First-principles data

[DFT (r2SCAN)] rhombohedral Y2NO (R-3m, No. 166), keeping the Sc2NO lattice: electron-phonon resistivity at 300 K = 6.6 uOhm cm
[EAM (force field)] orthorhombic PtAu5 (Cmmm, No. 65), -3.6% (100) biaxial strain, out-of-plane dimension fixed (remark: without LO-TO splitting): top zone-centre optical mode = 160 cm⁻¹
[mBEEF] monoclinic SiO2 (Cc, No. 9), under biaxial strain of +1.6% in the (010) plane: ΔE vs. the undeformed cell = 1.537 meV per atom, ⟨σ∥⟩ (tension positive) = 1.491 GPa
[DFT (PBEsol)] rhombohedral LiFeHf2O6 (R3, No. 146): magnetic moment per atom = 0.50 μB/atom
[PET-OMat-S (machine-learned potential)] tetragonal Co4NiPd3Si4 (I-42m, No. 121) (remark: without LO-TO splitting): top zone-centre optical mode = 439 cm⁻¹
[DFT-LDA] trigonal ScCu3Ga2O6 (P-3m1, No. 164) (remark: doubtful: it includes the strain energy of another functional's geometry): formation energy from the elements = -1.88 eV atom⁻¹
[DFT (PBEsol)] SnCdS2 (R-3m), on the lattice of SnHgS2 (remark: without LO-TO splitting): top zone-centre optical mode = 320 cm⁻¹
[r2SCAN+D3(BJ)] Sn2PtS3Se3 (P3m1), +2.4% uniaxial strain along [0001]: cell volume per atom = 23.5 Å³ per atom
[hybrid DFT (HSE06)] tetragonal Ba3Hf2O7 (I4/mmm, No. 139), under biaxial strain of -0.75% in the (100) plane: computed minimum direct band gap = 5.260 eV
[DFT (PBEsol)] rhombohedral BaNi3 (R-3m, No. 166): density of states N(E) averaged over approximately EF ± 0.2 eV = 0.925 states/eV per atom, average vF = 2.738 10⁵ m/s, G_Hill = 34.37 GPa, Young's modulus E in the Hill approximation = 90.34 GPa, C11 = 208.8 GPa, C12 = 64.76 GPa
[DFT (r2SCAN)] tetragonal ordered Sc0.5In0.5N (I41/amd, No. 141), under an applied pressure of 2.5 GPa (remark: without LO-TO splitting): top zone-centre optical mode = 531 cm⁻¹
[MACE-MPA-0 (machine-learned potential)] rhombohedral ZrSc3Mo6Cr2 (R3m, No. 160) (remark: without LO-TO splitting): top zone-centre optical mode = 200 cm⁻¹
[DFT (PBEsol)] trigonal ordered Mg0.5Zn0.5S0.625Se0.375 (P3m1, No. 156): mean long-wavelength refractive index = 2.326
[PET-OMAD-S (machine-learned potential)] rhombohedral ordered PtSi0.75Ge0.25 (R3m, No. 160) (remark: without LO-TO splitting): top zone-centre optical mode = 332 cm⁻¹
[DFT (r2SCAN)] monoclinic MgSnO3 (P21/m, No. 11), -2.4% [010] uniaxial strain: cell volume per atom = 12.9 Å³ per atom
[hybrid DFT (HSE06)] BaSrCu2S2F2 (P4mm), +2.4% shear strain between [110] and [001]: computed minimum direct band gap = 2.900 eV
[r2SCAN+SOC] orthorhombic NbCuNi6 (Cmmm, No. 65), under biaxial strain of -1% in the (001) plane: density of states N(E) averaged over approximately EF ± 0.2 eV = 0.993 states/eV per atom, ΔE vs. the undeformed cell = 2.379 meV per atom, ⟨σ∥⟩ (tension positive) = -3.608 GPa
[DFT (PBEsol)] tetragonal Na2RuO2Cl4 (I4/mmm, No. 139): cell volume per atom = 19.6 Å³ per atom
[DFT (r2SCAN)] tetragonal NbAl3 (P4/mmm, No. 123): density of states N(E) averaged over approximately EF ± 0.2 eV = 0.411 states/eV per atom, average vF = 6.116 10⁵ m/s
[PET-OMat-S (machine-learned potential)] trigonal GeSi10C (P3m1, No. 156) (remark: without LO-TO splitting): top zone-centre optical mode = 720 cm⁻¹
[DFT-LDA] CaYPd4Ga2 (P-6m2): density of states N(E) averaged over approximately EF ± 0.2 eV = 0.503 states/eV per atom
[DFT (r2SCAN)] orthorhombic Ga3BP3Bi (Amm2, No. 38) (remark: doubtful): static dielectric constant ε0 = 13.8
[HSEsol] hexagonal Zn6SeS5 (P-62m, No. 189): computed minimum direct band gap = 1.291 eV
[DFT (PBEsol)] tetragonal Ni2In2SnSb (P-4m2, No. 115): resistivity–mean free path product in the basal plane = 13.57 10⁻¹⁶ Ω m², bulk resistivity × MFP, c direction = 19.08 10⁻¹⁶ Ω m², Voigt-Reuss-Hill Poisson ratio ν_VRH = 0.326, aggregate compressional wave velocity VP = 4.130 km/s, aggregate shear-wave velocity VS = 2.098 km/s, ΘD (elastic) = 259.6 K